GGA-PBEsol run on rhombohedral InS2Te (R-3m) finished: volume per atom = 24.9 Å³ per atom
AM05 run on hexagonal AlGaMg4Pd2 (P-6m2), Au_Pd (next to 3 Al and 8 Mg), 1 in 8 (remark: doubtful) finished: near-Fermi-level density of states (DOS, window half-width ≈ 0.4 eV) = 0.260 states/eV per atom
GGA-PBEsol run on cubic InPtZr (F-43m), Ni_Pt, 1 in 8 (remark: doubtful: the average over energy may be far from the value at the Fermi level itself, and can even change the other way) finished: near-Fermi-level density of states (DOS, window half-width ≈ 0.4 eV) = 1.191 states/eV per atom
r²SCAN run on tetragonal NiPPd(100) surface (P4/nmm), 3.6 Å film finished: avg. NN distance r_NN = 2.255 Å, film thickness (nucleus to nucleus) = 1.755 Å, separation of the closest pair of atoms = 2.182 Å
PET-OMAD-S (machine-learned potential) run on rhombohedral AuCNb2 (R-3m), neutral Va_Nb, 28-atom cell, from the pure elements finished: E_f = 3.91 eV
r²SCAN+SOC run on YIrZn (Cmcm), (100) surface, 4.1 Å film finished: near-Fermi-level density of states (DOS, window half-width ≈ 0.2 eV) = 0.421 states/eV per atom
mBEEF run on monoclinic AuCu2In4(100) surface (C2/m), 10.7 Å film (remark: doubtful: it includes the strain energy of another functional's geometry) finished: surface energy per unit area = 0.84 J m-2
HISS run on monoclinic Ga5In3S4Se4 (Pm), two-dimensional (2D) nanosheet, 2 layers finished: calculated minimum direct band gap = 2.612 eV, directionally averaged hole effective mass (harmonic mean) = 6.842 m0